Calculated properties

AuPd5 (100) (C2/m), d_slab = 11.3 Å by HSE12 -> DOS within ~0.2 eV of EF 0.925 states/eV per atom
Sn2Ge5C (P1) by DFT (LDA) -> calculated band gap 0.00 eV
Mg14YSc (P4/mmm) by DFT-PBEsol -> compression modulus 40 GPa
SnIn2Rh2, thin (10-10)-oriented layer, around 8 Å in thickness, indices relative to the ordered structure's axes, outermost In exchanged for Pb by DFT-HSE06 -> calculated band gap 0.00 eV